Calculated properties

C₄H₁₆Cl₆N₂Pt (No. 71), at a pressure of 2 GPa | r2SCANh | computed smallest direct gap 3.295 eV
Hf4SnS5Se5 (P3m1) | r2SCAN+rVV10+SOC | computed smallest direct gap 1.199 eV
CsSrBi intermetallic (No. 129), at a pressure of 2 GPa | HLE16 | computed smallest direct gap 1.975 eV
2H-SnS2 (P-3m1), +3.6% shear strain between [1-100] and [11-20] | r2SCAN+D3(BJ) | computed smallest direct gap 2.212 eV [lab value: unstrained SnS2 (CdI2 type, P-3m1): smallest direct gap = 2.88 eV (single crystal, forbidden direct transitions, optical absorption)]
ScInS2 (P63/mmc), -0.5% biaxial strain in the (10-10) plane | LDA | computed smallest direct gap 1.237 eV
Sr₂AsBr (No. 166) | HISS | computed smallest direct gap 2.320 eV | hole mass (harmonic mean over directions) 0.682 m_e | shear modulus (Hill average) 18.61 GPa | Young's modulus (Hill average) 46.23 GPa | elastic constant C11 63.87 GPa | elastic constant C12 18.52 GPa
BaCa5O6 (C2/m) | HSE06 | computed smallest direct gap 4.859 eV
Pb₃SSeTe (No. 44) | HSE06 | computed smallest direct gap 0.776 eV